r²SCAN predicts that an Y-for-Hf substitution neighboring a S-for-O substitution (YHf–SO) in monoclinic HfO2 (most stable configuration of each charge state) (remark: not checked against measurements) has a trace of the relaxation volume tensor for q = +3, EF at the VBM of 18.3 Å^3, a relaxation volume at charge +3, Fermi level at the bottom of the conduction band of 20.9 Å^3, a dE_f/dε_∥ ((001) biaxial strain, tension positive, charge state +3, EF = E_VBM) of -313 meV/% and a dE_f/dε (uniaxial stress ∥ [100], tensile ε > 0, q = +3, EF = E_VBM) of -154 meV/%.

HSE gives Ru on Zr's site in monoclinic ZrO2 (P21/c) (charge +2, spin 1, about C1 symmetry) (remark: the ground state is unsure) a spin population summed over all O atoms of 0.61 electrons, a spin population summed over all Ru atoms of 1.38 electrons and a spin population summed over all Zr atoms of 0.01 electrons.

r2SCAN+rVV10 predicts that non-polar orthorhombic (Pbcn) HfO2 with La on 6.25% of the cation sites and H on 3.12% of the anion sites (stress-free, one quasi-random Hf30La2O62H2 cell) has an ECN(H) of 2.7 and an average bond length lav of H of 2.089 Å.

ωB97M-V//ωB97X-D3(BJ) gives the gas-phase dissociation Pt(NH2)(acac)⁻ → Pt(acac) + NH2⁻ (acac: acetylacetonato) (remark: not checked against measurements) a ΔE_diss(0 K) of 3.94 eV.

GGA-PBEsol gives interstitial diffusion of H along the (131) twin boundary of the C54 phase of TiSi2 (lattice parameters labelled so that a < b < c) (remark: not checked against measurements) a migration energy barrier in the [10-1] direction of 0.86 eV, an Em in the plane, perpendicular to [10-1] of 0.89 eV, a migration barrier along the easiest direction, referenced to bulk of 0.42 eV and a migration barrier in the easiest direction minus the bulk's, plus the segregation energy of 0.09 eV.

optB86b-vdW on r2SCAN geometries predicts that Os diffusion via vacancies in Ni2Si (No. 62) (at a Ni lattice site with a paired Ni vacancy, cell axes ordered b < a < c) (remark: not checked against measurements; activation energies built on it missed their lab check) has a diffusion barrier along [010] of 1.67 eV, an upper bound on the migration barrier within the (100) plane of 2.40 eV, an upper limit on the migration energy for diffusion in all three dimensions of 2.74 eV and a maximum saddle-point energy of the dopant-moving jumps, with the lowest dopant–vacancy pair as zero of 1.67 eV.

r2SCAN+rVV10 predicts that the removal of one surface atom as LaF3(g) on rearranged form of fluorinated hexagonal La2O3(0001), with F, after replacing 0.8 O per nm² by 2 F each (1.20 nm² cell) (remark: not checked against measurements; an upper bound) has a lowest removal energy found among the sites, with any ligands supplied by the surface of 6.68 eV.

HSE predicts that K on Zn's site in wurtzite ZnO (P63mc) (charge 0, spin 1/2, about Cs symmetry, nucleus: Zn with 4 O at 1.96 to 1.99 Å, 3.34 Å from the atom with the most spin, mean of 2 alike) has a net unpaired spin inside the atomic Voronoi polyhedron of -0.001 electrons.

r²SCAN predicts that an O atom (bonded to 2 In and 1 Ga; 3.80 Å from the defect) at interstitial H (charge +1; as a hydroxyl; nearest metals In at 2.5 Å, In at 2.5 Å, In at 2.7 Å, Ga at 2.7 Å and Ga at 2.7 Å) in amorphous In-Ga-O with In:Ga = 1:2 (remark: such values missed their lab check; a learned potential made the glass) has a NQCC C_Q for ¹⁷O of 5.20 MHz and a quadrupolar asymmetry parameter ηQ of 0.27.

r2SCAN on HSE06 geometries gives an Y-for-Al substitution neighboring a Ti-for-Al substitution (YAl–TiAl) in AlN (charge 0, spin 1/2, about Cs symmetry, nucleus: Y with 5 N at 2.16 to 2.90 Å, part of the defect, 3.14 Å from the atom with the most spin) a net unpaired spin inside the atomic Voronoi polyhedron of 0.035 electrons.

DFT-LDA predicts that layered hexagonal (held flat) Al0.75Sc0.25N with Hf on 6.25% of the cation sites and compensating vacancies on 2.08% of the cation sites (clamped to the wurtzite phase's (0001) plane at -2% biaxial strain, one quasi-random Al32Sc12Hf3N48 cell) (remark: not checked against measurements) has an energy above the wurtzite film of 273.1 meV per formula unit.

r2SCAN with semicore states predicts that a Ga atom (bonded to 4 O at 1.83 to 1.89 Å) in amorphous Ga-Zn-O with Ga:Zn = 5:1 (defect-free, melt-quenched sample 7) (remark: such values missed their lab check; a learned potential made the glass) has a ⁷¹Ga quadrupole coupling C_Q (eQV_zz/h) of -21.6 MHz.

HSE predicts that a vacant O site (VO) in tetragonal rutile SnO2 (μ_tot(q = +1) = 1 μB, μ_tot(q = 0) = 0 μB) has a (+1/0) thermodynamic transition level above the valence band edge of 2.48 eV and a (+1/0) thermodynamic transition level below the conduction band edge of 0.38 eV.

r2SCAN+rVV10 predicts that a surface O atom (bonded to O and 3 Ti; 2.0 Å below the adsorbate-free surface's top heavy atom) beside reacted XeF2 (split into Xe (with no bond to the surface) and 2 × F (on Ti)) on hydroxylated anatase TiO2(001) slab with 4.7 terminally bound OH per nm² of surface (adsorbed at a surface density of 0.78 × 10¹⁴ per cm²) (remark: the real surface's full reconstruction is left out; other products may be lower) has a bonded O–O distance of 1.44 Å, a shortest O–Ti bond length of 2.10 Å and a longest O–Ti bond length of 2.17 Å.

GGA-PBEsol predicts that lutetium-doped HfO2 in the polar Pca2_1 phase, Lu on 6.25% of cation sites with compensating V_O on 1.56% of O sites ((001) layer strained biaxially by -2%, random alloy modelled by a single Hf30Lu2O63 SQS, no domain walls, long axis as 1 and polarization direction as 3, fluorite taken as the nonpolar reference) (remark: not checked against measurements) has a substrate-clamped piezoelectric constant d33,f in the out-of-plane direction of -1.65 pm/V.

HISS predicts that Si on Y's site in cubic Y2O3 (Ia-3) (on the Y site with 6 O neighbours at a mean 2.28 Å, net spin 0 μB at charge -1 and 1 μB at charge -2, in a metastable form at charge -1) (remark: it has rearranged away from the named sites; this method missed its lab check) has a (-1/-2) thermodynamic transition level above the valence band edge of 5.45 eV and a (-1/-2) thermodynamic transition level below the conduction band edge of 0.97 eV.

RPBE gives V_O near the SiO2/relaxed Si0.25Ge0.75(001) interface (0.1 Å into the Si0.25Ge0.75 from interface 1, total charge 0, reaction: Si-Si + H2 → Si-H + H-Si) (remark: one path at one site in one model; may include a change elsewhere in the stack; the reactants have a lower arrangement; not checked against measurements) a forward reaction barrier of 2.13 eV and a reaction energy of 0.32 eV.

r2SCAN+rVV10 gives the band of the bend of CH bonded to two C and Ru (mixed with the wag of CH2 bonded to two C; the 2nd highest in wavenumber of 8 such; one mode per cell) at the reacting site after the step Ru(chd)(CO)3 → Ru(chd)(CO)2* + CO (chd = 1,3-cyclohexadiene) on α-cristobalite SiO2(101) surface with 4.9 single silanol groups per nm² (1.6 nm² surface cell) (remark: not checked against measurements; the product may have lower forms) an IR intensity per cell with the field normal to the surface of 1.3 km/mol.

RPBE//rev-vdW-DF2 gives OCCH2CO* on Ir(100) (remark: the same calculation in rev-vdW-DF2 missed its lab check) a formation energy referenced to gas-phase H2O, CH4 and H2 of 4.65 eV.

r2SCAN+rVV10 gives (2×1)-reconstructed Ge(100) with one Cl on every dimer atom after Cl→F exchange of 6.3 per nm² (1.28 nm² supercell) (remark: this method missed its lab check on level shifts) a change in vacuum level on surface modification, aligned to the potential in the slab interior of 0.82 eV.

HSE06 on r2SCAN geometries predicts that an H atom (neighbours Zn at 1.59 Å (which has 3 O), Zn at 1.88 Å (4 O); nearest O at 2.40 and 2.59 Å) at an O vacancy with one H 3.9 Å away (charge -1; as H on metal; the missing O was bonded to 1 In and 3 Zn; the metals nearest to the vacant site are Zn at 1.5 Å, Zn at 1.7 Å, Zn at 1.8 Å, Zn at 2.6 Å and Zn at 2.9 Å) in amorphous In-Zn-O with In:Zn = 1:3 (remark: such values missed their lab check, which had only other elements; a learned potential made the glass; metals trap two of the electrons, and in HSE06 such forms are almost never as stable as charge +1) has a ²H quadrupole coupling C_Q (eQV_zz/h) of 0.082 MHz and a quadrupolar asymmetry parameter ηQ of 0.07.

HSE predicts that a H interstitial neighboring a Sn-for-Ge substitution (H_i–Sn_Ge) in zinc-blende SiGe (No. 216) (an ordered alloy, charge 0, spin 1/2, about C3v symmetry, nucleus: Sn with 4 Si at 2.55 to 2.85 Å, part of the defect and with the most spin) (remark: this charge is never the stable one; sensitive to the k-mesh; rough, as it's sensitive to the k-mesh; the isotropic part lacks core polarization) has an a_iso(¹¹⁹Sn) of -1505 MHz and an axial component b of the tin-119 hyperfine tensor (A∥ = A_iso + 2b) of -261 MHz.

rev-vdW-DF2 predicts that MoCp(CO)2(NO) adsorbed on Mo(110) precovered with 4.6 NH per nm² (supercell area of 1.75 nm²) (remark: an adsorbed state may be short-lived) has a r_max(C–O), adsorbate-internal bonds of 1.38 Å, an intra-adsorbate Mo–N bond length of 2.16 Å and an intra-adsorbate N–O bond length of 1.40 Å.

r²SCAN gives V_O–N complex near the a-Al2O3/a-InGaZnO4 interface (within non-crystalline InGaZnO4, 1.5 Å from interface no. 1) (remark: one site in one model; a nearby site is lower; a lower state of another sort isn't counted; a lower structure may be missing; the defect moves or rebonds away from this site; not checked against measurements) a binding energy of N relative to a free N atom (positive if bound), Fermi level at midgap of amorphous InGaZnO4 of 3.17 eV.

PBEsol on HSE06 geometries predicts that an N vacancy (charge +1; 1.6 Å into the Al0.25Ga0.75N from the interface at the N face (000-1) of GaN; nearest its centre are Ga at 2.0 Å, Ga at 2.0 Å and Ga at 2.0 Å) in a stack of pseudomorphic Al0.25Ga0.75N on GaN(0001) (remark: atoms' shifts narrowly missed their lab check; one small model of the interface; the alloy is an ordered stand-in) has a defect-induced N 1s core-level binding-energy shift without final-state effects, for an individual atom 3.3 Å from the defect centre of 0.44 eV.

r2SCAN+rVV10 predicts that the reaction O-H* + WF6 → O-WF5* + HF (first ligand exchange) on β-Si3N4(0001) (OH: 6.0/nm², NH: 6.0/nm²) (cell area 1.50 nm²) (remark: this method missed its lab check on barriers; a lower path may exist) has an E(TS) − E(separated reactants) of 0.45 eV and an E(TS) − E(adsorbed products) of 0.82 eV.

LAK on r2SCAN geometries gives a Ga atom (bonded to 4 O; 3.39 Å from the defect) at an O vacancy (charge 0; the missing O was bonded to 1 Ga and 3 Zn; nearest metals Ga at 1.4 Å, Zn at 2.0 Å, Zn at 2.4 Å, Zn at 2.5 Å and Ga at 3.4 Å) in amorphous Ga-Zn-O with Ga:Zn = 1:2 (remark: such values missed their lab check; a learned potential made the glass; includes a lasting rearrangement of the glass) a ⁷¹Ga quadrupole coupling C_Q (eQV_zz/h) of 7.9 MHz.

harmonic transition-state theory on optB88-vdW//rev-vdW-DF2 gives the reaction cyclo[C(O)CHCHCHCHCH]* → CHCHCHCHCHCO* on Rh(100) (remark: the same calculation in rev-vdW-DF2 missed its lab check on barriers) a lg(k_fwd/s⁻¹) at 200 °C of 2.5, a lg(k_fwd/s⁻¹) at 300 °C of 4.4, a lg(k_fwd/s⁻¹) at 400 °C of 5.7 and a log10 kr (s⁻¹) for the reverse reaction at 300 °C of 7.1.

r²SCAN predicts that B substituting for Si at the Σ3 (112)[1-10] symmetric tilt grain boundary in diamond-cubic Si (substitution for Si, distance to boundary plane 3.8 Å, q = -1, one solute atom every 1.45 nm²) (remark: not checked against measurements; no finite-size charge correction; its zero is rough, as the thin grains aren't like the bulk) has an E_seg relative to a substitutional site in bulk Si (negative if bound) of -0.02 eV.

ωB97M-V//r2SCAN+rVV10 predicts that the reaction Zr* + 4 F* + 3 Hhfac(g) → Zr vacancy + ZrF(hfac)3(g) + 3 HF(g) at a top Zr atom (originally bonded to 6 F) on non-crystalline ZrF4 (1.39 nm² supercell) (remark: r2SCAN+rVV10 missed its lab check on which materials etch; one site of one small amorphous model) has an overall reaction energy, normalized per atom removed of 2.34 eV.

LDA on r2SCAN+rVV10 geometries gives a free-standing θ-Al2O3(010) slab (C2/m) with 10 cation layers (3 adsorbed HF per face per 64 Å² surface unit cell, indices based on a 11.8 × 2.9 × 5.6 Å unit cell) (remark: not checked against measurements) a surface formation energy (mean of both faces, relative to the crystal and free HF at 0 K) of 0.13 J/m^2, an excess energy over the bulk corundum-type α phase (space group R-3c) and isolated HF at 0 K of 153.4 meV per cation, a relative energy of the source crystal with respect to bulk corundum-type α (R-3c) of 127.8 meV per cation and an E_ads per HF on the clean slab (negative if exothermic) of -2.511 eV.

harmonic transition-state theory on optB88-vdW//rev-vdW-DF2 gives the reaction RuCl2(CO)3* → RuCl(CO)3* + Cl* on Ru/Si-terminated CsCl-type RuSi(110) precovered with 4.1 I per nm² (supercell area of 0.97 nm²) (remark: the same calculation in rev-vdW-DF2 missed its lab check on clean surfaces' barriers; may be too fast, as any rise to the separated fragments isn't counted) a lg(k_fwd/s⁻¹) at 200 °C of 4.6, a lg(k_fwd/s⁻¹) at 300 °C of 6.0 and a lg(k_fwd/s⁻¹) at 400 °C of 7.1.